Simulation summary

## NbSi7C8 (#156)
PET-OMat-S (machine-learned potential) results
lowest q = 0 optical phonon frequency ν_opt (minus sign if imaginary): -52.02 cm-1

## D019 Ti3Ga (P63/mmc), +0.75% biaxial strain in the (0001) plane
PBEsol results
lowest q = 0 optical phonon frequency ν_opt (minus sign if imaginary): 133.0 cm-1

## rock-salt HfC (Fm-3m), +1% biaxial strain in the (001) plane
SevenNet-0 (machine-learned potential) results
lowest q = 0 optical phonon frequency ν_opt (minus sign if imaginary): 316.7 cm-1

## indium aluminum phosphide (InAlP2) (#115), +1% uniaxial strain along [110]
GFN1-xTB (tight binding) results
lowest q = 0 optical phonon frequency ν_opt (minus sign if imaginary): 67.98 cm-1

## indium strontium hydride (InSrH3) (#221)
PET-OMat-S (machine-learned potential) results
lowest q = 0 optical phonon frequency ν_opt (minus sign if imaginary): -310.9 cm-1

## titanium silicide (TiSi) (#65), +4.5% biaxial strain in the (010) plane
PBEsol results
lowest q = 0 optical phonon frequency ν_opt (minus sign if imaginary): 211.3 cm-1

## GaAlAsSb (R3m)
r2SCAN results
lowest q = 0 optical phonon frequency ν_opt (minus sign if imaginary): 63.38 cm-1

## La-Au-Mg-Sn compound La2Au2MgSn (#156)
PET-OMat-S (machine-learned potential) results
lowest q = 0 optical phonon frequency ν_opt (minus sign if imaginary): 50.11 cm-1

## Al4PAsSb2 (#8), +2% biaxial strain in the (100) plane
PBEsol results
lowest q = 0 optical phonon frequency ν_opt (minus sign if imaginary): 57.51 cm-1

## delafossite AlAgO2 (#166)
PBE results
lowest q = 0 optical phonon frequency ν_opt (minus sign if imaginary): 98.02 cm-1
direction-averaged optical dielectric constant: 5.799

## indium gallium aluminum antimonide (InGaAlSb3) (#156)
PBE results
lowest q = 0 optical phonon frequency ν_opt (minus sign if imaginary): 39.85 cm-1

## B2 RuSi, +2% biaxial strain in the (001) plane
PBE results
lowest q = 0 optical phonon frequency ν_opt (minus sign if imaginary): 195.7 cm-1

## TiAl2 (Cmmm), -3.6% biaxial strain in the (001) plane
PBEsol results
lowest q = 0 optical phonon frequency ν_opt (minus sign if imaginary): 237.8 cm-1

## lithium titanium fluoride (Li2TiF6) (#136), -4.5% biaxial strain in the (001) plane
PBE results
lowest q = 0 optical phonon frequency ν_opt (minus sign if imaginary): 39.73 cm-1

## BiSbSTe2, nanosheet
r2SCAN results
lowest q = 0 optical phonon frequency ν_opt (minus sign if imaginary): 36.03 cm-1

## β-Ti3Au (Pm-3n), +1.6% biaxial strain in the (001) plane
EAM (force field) results
lowest q = 0 optical phonon frequency ν_opt (minus sign if imaginary): 51.22 cm-1

## Mn-Fe-Ni compound MnFe4Ni5 (#10)
MEAM (force field) results
lowest q = 0 optical phonon frequency ν_opt (minus sign if imaginary): -50.48 cm-1

## barium titanium oxide (BaTiO3) (#38), +2% biaxial strain in the (100) plane, other dimensions held
PBEsol results
lowest q = 0 optical phonon frequency ν_opt (minus sign if imaginary): 40.85 cm-1
direction-averaged optical dielectric constant: 5.659
directionally averaged long-wavelength refractive index: 2.379
measured: unstrained BaTiO3 (P4mm): electronic permittivity 5.76 (square of refractive index); unstrained BaTiO3 (orthorhombic, Amm2): refractive index 2.395 (at 589 nm, least principal value)

## wurtzite CdS (P63mc), +4.5% shear strain between [0001] and [1-100]
PBEsol results
lowest q = 0 optical phonon frequency ν_opt (minus sign if imaginary): 41.81 cm-1

## AgInPCl (P3m1)
PBE results
lowest q = 0 optical phonon frequency ν_opt (minus sign if imaginary): 24.49 cm-1

## SnPbO2 (P4mm), -4.5% biaxial strain in the (001) plane, other dimensions held
PBE+D3(BJ) results
lowest q = 0 optical phonon frequency ν_opt (minus sign if imaginary): 105.3 cm-1

## lead aluminum zirconium oxide (PbAl2ZrO6) (#123)
SevenNet-0 (machine-learned potential) results
lowest q = 0 optical phonon frequency ν_opt (minus sign if imaginary): -226.1 cm-1

## L21 AlMn2V
r2SCAN results
remark: doubtful
lowest q = 0 optical phonon frequency ν_opt (minus sign if imaginary): 191.8 cm-1

## D03 SnNi3
PBE results
lowest q = 0 optical phonon frequency ν_opt (minus sign if imaginary): 148.1 cm-1

## GaAlAs2 (P3m1), -2% biaxial strain in the (0001) plane
PBEsol results
lowest q = 0 optical phonon frequency ν_opt (minus sign if imaginary): 58.23 cm-1

## eitelite MgNa2C2O6
PBEsol results
lowest q = 0 optical phonon frequency ν_opt (minus sign if imaginary): 98.68 cm-1
direction-averaged optical dielectric constant: 2.522
directionally averaged long-wavelength refractive index: 1.588
linear birefringence (e-ray index minus o-ray index): -0.165
measured: refractive index 1.605 (eitelite, at 589 nm, in the basal plane)

## Cd-Mn-Bi compound CdMnBi2 (#129)
MACE-MPA-0 (machine-learned potential) results
lowest q = 0 optical phonon frequency ν_opt (minus sign if imaginary): -38.44 cm-1

## Zn2BaPAs (#99)
PET-MAD-S 1.6 (machine-learned potential) results
lowest q = 0 optical phonon frequency ν_opt (minus sign if imaginary): 60.76 cm-1

## manganese zinc oxide (MnZnO2) (#156)
MACE-MPA-0 (machine-learned potential) results
remark: not the ground state
lowest q = 0 optical phonon frequency ν_opt (minus sign if imaginary): 55.98 cm-1

## InBP2 (P-4m2)
PET-MAD-S 1.6 (machine-learned potential) results
lowest q = 0 optical phonon frequency ν_opt (minus sign if imaginary): 142.2 cm-1

## Hg2Nb2O7 (Fd-3m)
MACE-MPA-0 (machine-learned potential) results
lowest q = 0 optical phonon frequency ν_opt (minus sign if imaginary): -133.4 cm-1

## Ga2BP3 (#44)
PET-MAD-S 1.6 (machine-learned potential) results
lowest q = 0 optical phonon frequency ν_opt (minus sign if imaginary): 114.6 cm-1